[r²SCAN+SOC] AgAuZr2 [No. 99], neutral antisite zirconium on the gold sublattice, 32 atoms/cell: D(E) averaged from about 0.4 eV below to about 0.4 eV above EF = 0.641 states/eV per atom
[v2-sregTM] In3Hf12Mg [No. 123], neutral antisite indium on the hafnium sublattice (site 4 of 5), 32 atoms/cell: D(E) averaged from about 0.4 eV below to about 0.4 eV above EF = 0.865 states/eV per atom
[SCAN+rVV10] Ta2TiC2Si [I4mm]: D(E) averaged from about 0.4 eV below to about 0.4 eV above EF = 0.281 states/eV per atom
[GGA-PBEsol] Sc2SbSe [No. 12]: D(E) averaged from about 0.4 eV below to about 0.4 eV above EF = 0.473 states/eV per atom, Hill shear modulus = 45.53 GPa, Young's modulus (Voigt–Reuss–Hill average) = 114.7 GPa, Hill-averaged Poisson ratio = 0.260, vL (polycrystal) = 5.050 km/s, speed of sound (shear waves, polycrystal) = 2.878 km/s
[HSE] pyrite IrO2, cadmium on the iridium site, 12.5% Cd-doped: D(E) averaged from about 0.4 eV below to about 0.4 eV above EF = 0.422 states/eV per atom
[HSE] A15 IrMo3, platinum on the iridium site, 1 of 8 replaced: D(E) averaged from about 0.4 eV below to about 0.4 eV above EF = 0.885 states/eV per atom
[MS0] Ru2CoAl3 [P4/mmm], neutral Ru vacancy, 24-atom cell: D(E) averaged from about 0.4 eV below to about 0.4 eV above EF = 0.527 states/eV per atom
[HSE] Nb4Ba3O12 [No. 229], strontium on the barium site, 1 of 6 replaced (remark: doubtful): D(E) averaged from about 0.4 eV below to about 0.4 eV above EF = 0.149 states/eV per atom
[OFR2] Hf6C [P-31m], neutral C vacancy, 28-atom cell (remark: doubtful: the average over energy may be far from the value at the Fermi level itself, and can even change the other way): D(E) averaged from about 0.4 eV below to about 0.4 eV above EF = 0.762 states/eV per atom
[HSEsol] BiAuPd4Mg2 [No. 166], neutral antisite magnesium on the bismuth sublattice, 32 atoms/cell: D(E) averaged from about 0.4 eV below to about 0.4 eV above EF = 0.320 states/eV per atom
[HSE] Sn2Ru [No. 140], silver on the ruthenium site, 1 of 8 replaced: D(E) averaged from about 0.4 eV below to about 0.4 eV above EF = 0.370 states/eV per atom
[mBEEF] NbCrPt6 [P4/mmm], Mo substituting for Cr, 1 in 4: D(E) averaged from about 0.4 eV below to about 0.4 eV above EF = 0.655 states/eV per atom, near-EF spin polarization = 45.70 %, net spin magnetic moment per cell = 13.36 Bohr magnetons, maximum local spin moment = 3.726 Bohr magnetons
[r²SCAN+SOC] Sn2Au5Sb2 [No. 12], neutral antisite tin on the antimony sublattice, 27 atoms/cell: D(E) averaged from about 0.4 eV below to about 0.4 eV above EF = 0.363 states/eV per atom
[GAM] YMnRuC2 [I-4m2]: D(E) averaged from about 0.4 eV below to about 0.4 eV above EF = 0.538 states/eV per atom, near-EF spin polarization = -31.67 %, maximum local spin moment = 1.468 Bohr magnetons
[HSE] Pt2La3Ca [No. 26], neutral lanthanum vacancy (site 1 of 3), 24 atoms/cell: D(E) averaged from about 0.4 eV below to about 0.4 eV above EF = 0.730 states/eV per atom
[BLYP] PdAu2In [I-4m2], Mg substituting for In, 1 in 8: D(E) averaged from about 0.4 eV below to about 0.4 eV above EF = 0.334 states/eV per atom
[r²SCAN+SOC] NiAs-type AlAs [No. 194] (remark: doubtful): D(E) averaged from about 0.4 eV below to about 0.4 eV above EF = 0.178 states/eV per atom
[HSEsol] ZrHf2ScN4 [No. 10], neutral scandium vacancy, 32 atoms/cell: D(E) averaged from about 0.4 eV below to about 0.4 eV above EF = 0.209 states/eV per atom
[SOGGA] La6SiP2S3 [No. 12]: D(E) averaged from about 0.4 eV below to about 0.4 eV above EF = 0.352 states/eV per atom
[HSE12s] NiFe3Co4 [No. 115]: D(E) averaged from about 0.4 eV below to about 0.4 eV above EF = 0.414 states/eV per atom, near-EF spin polarization = -51.35 %, maximum local spin moment = 3.315 Bohr magnetons
[r²SCAN] Hf5Co2Au [I4/mcm]: D(E) averaged from about 0.4 eV below to about 0.4 eV above EF = 0.854 states/eV per atom
[r²SCAN] Al16Ir7Ti6 [No. 225], zinc on the aluminum site (13-fold site), 1 of 16 replaced (remark: doubtful): D(E) averaged from about 0.4 eV below to about 0.4 eV above EF = 0.571 states/eV per atom
[r²SCAN-L] InMoNb14 [No. 123], tantalum on the niobium site (site 2 of 5), 1 of 28 replaced: D(E) averaged from about 0.4 eV below to about 0.4 eV above EF = 1.101 states/eV per atom
[r²SCAN+rVV10+SOC] Al2ZnTi5 [No. 12], lead on the aluminum site, 1 of 8 replaced: D(E) averaged from about 0.4 eV below to about 0.4 eV above EF = 0.959 states/eV per atom